{"compound": "Bi2InO6Y", "space_group": "#14", "system": "T/K = 600", "method": "r²SCAN", "median free path (heat carriers) [nm]": 12, "median speed (heat carriers) [km/s]": 2.2, "median lifetime (heat carriers) [ps]": 5.4}
{"compound": "YScO3", "space_group": "Pnma", "system": "at 600 K", "method": "r²SCAN", "median free path (heat carriers) [nm]": 8.5, "median speed (heat carriers) [km/s]": 3.4, "median lifetime (heat carriers) [ps]": 2.1}
{"compound": "Br2Cu3O6Te2", "space_group": "#12", "system": "T/K = 300", "method": "r2SCAN+rVV10", "median free path (heat carriers) [nm]": 24, "median speed (heat carriers) [km/s]": 2.2, "median lifetime (heat carriers) [ps]": 8.5}
{"compound": "Al2Pd", "space_group": "#225", "system": "T/K = 300", "method": "r²SCAN", "median free path (heat carriers) [nm]": 40, "median speed (heat carriers) [km/s]": 2.6, "median lifetime (heat carriers) [ps]": 14}
{"compound": "Ga2MgO6Te", "space_group": "#15", "system": "T/K = 300", "method": "r²SCAN", "median free path (heat carriers) [nm]": 50, "median speed (heat carriers) [km/s]": 2.9, "median lifetime (heat carriers) [ps]": 14}
{"compound": "MoS2Se2W", "space_group": "#156", "system": "T/K = 300", "method": "r2SCAN+rVV10", "median free path (heat carriers) [nm]": 180, "median speed (heat carriers) [km/s]": 2.9, "median lifetime (heat carriers) [ps]": 45}
{"compound": "rutile NiF2", "space_group": "P42/mnm", "system": "at 600 K", "method": "r2SCAN+U", "median free path (heat carriers) [nm]": 9.6, "median speed (heat carriers) [km/s]": 3.0, "median lifetime (heat carriers) [ps]": 2.9}
{"compound": "Ba3Cu2Mg2P4", "space_group": "#164", "system": "T/K = 600", "method": "r²SCAN", "median free path (heat carriers) [nm]": 7.0, "median speed (heat carriers) [km/s]": 2.4, "median lifetime (heat carriers) [ps]": 3.4}
{"compound": "GeNbRh", "space_group": "#216", "system": "T/K = 600", "method": "r²SCAN", "median free path (heat carriers) [nm]": 32, "median speed (heat carriers) [km/s]": 2.8, "median lifetime (heat carriers) [ps]": 8.7}
{"compound": "C3Ca3Se", "space_group": "#187", "system": "T/K = 300", "method": "r²SCAN", "median free path (heat carriers) [nm]": 4.3, "median speed (heat carriers) [km/s]": 3.0, "median lifetime (heat carriers) [ps]": 1.8}
{"compound": "MoS4Se4W3", "space_group": "#187", "system": "T/K = 300", "method": "r2SCAN+rVV10", "median free path (heat carriers) [nm]": 230, "median speed (heat carriers) [km/s]": 2.8, "median lifetime (heat carriers) [ps]": 56}
{"compound": "B-niobium pentoxide", "space_group": "#15", "system": "T/K = 300", "method": "r²SCAN", "median free path (heat carriers) [nm]": 31, "median speed (heat carriers) [km/s]": 3.2, "median lifetime (heat carriers) [ps]": 8.7}
{"compound": "palmierite-type barium phosphate", "system": "T/K = 600", "method": "r²SCAN", "median free path (heat carriers) [nm]": 4.8, "median speed (heat carriers) [km/s]": 2.4, "median lifetime (heat carriers) [ps]": 2.4}
{"compound": "CaGe4O9", "space_group": "#5", "system": "T/K = 600", "method": "r²SCAN", "median free path (heat carriers) [nm]": 11, "median speed (heat carriers) [km/s]": 3.1, "median lifetime (heat carriers) [ps]": 3.0}
{"compound": "AgMnPdO4", "space_group": "Imma", "system": "at 600 K", "method": "r2SCAN+U", "median free path (heat carriers) [nm]": 4.8, "median speed (heat carriers) [km/s]": 2.3, "median lifetime (heat carriers) [ps]": 2.5}
{"compound": "AgAuP3", "space_group": "C2/m", "system": "at 300 K", "method": "r²SCAN", "median free path (heat carriers) [nm]": 9.8, "median speed (heat carriers) [km/s]": 1.8, "median lifetime (heat carriers) [ps]": 6.3}
{"compound": "PRuSe", "space_group": "#14", "system": "T/K = 600", "method": "r²SCAN", "median free path (heat carriers) [nm]": 45, "median speed (heat carriers) [km/s]": 3.5, "median lifetime (heat carriers) [ps]": 12}
{"compound": "CaGaLaO4", "space_group": "#62", "system": "T/K = 600", "method": "r²SCAN", "median free path (heat carriers) [nm]": 24, "median speed (heat carriers) [km/s]": 2.8, "median lifetime (heat carriers) [ps]": 8.1}
{"compound": "CuOSSc", "space_group": "#166", "system": "T/K = 300", "method": "r²SCAN", "median free path (heat carriers) [nm]": 13, "median speed (heat carriers) [km/s]": 2.9, "median lifetime (heat carriers) [ps]": 4.5}
{"compound": "ZnNiGeO4", "space_group": "P4122", "system": "at 300 K", "method": "r2SCAN+U", "median free path (heat carriers) [nm]": 180, "median speed (heat carriers) [km/s]": 3.7, "median lifetime (heat carriers) [ps]": 36}
{"compound": "Rb2MnTe2", "space_group": "Ibam", "system": "at 300 K", "method": "r2SCAN+rVV10", "median free path (heat carriers) [nm]": 15, "median speed (heat carriers) [km/s]": 1.3, "median lifetime (heat carriers) [ps]": 8.6}
{"compound": "GeLi2S4Zn", "space_group": "#7", "system": "T/K = 600", "method": "r²SCAN", "median free path (heat carriers) [nm]": 49, "median speed (heat carriers) [km/s]": 2.5, "median lifetime (heat carriers) [ps]": 16}
{"compound": "AgBa2Sb", "space_group": "#225", "system": "T/K = 300", "method": "r2SCAN+rVV10", "median free path (heat carriers) [nm]": 6.4, "median speed (heat carriers) [km/s]": 1.3, "median lifetime (heat carriers) [ps]": 4.5}
{"compound": "orthorhombic nickel germanide", "system": "T/K = 300", "method": "r²SCAN", "median free path (heat carriers) [nm]": 17, "median speed (heat carriers) [km/s]": 2.7, "median lifetime (heat carriers) [ps]": 5.9}